LDA run on CdTeMoO6 (P-421m), sheet, 1 layer finished: theoretical lowest direct band-gap energy E_dir = 3.090 eV [experimental value: bulk CdTeMoO6 (tetragonal, P-421m): band gap = 3.59 eV]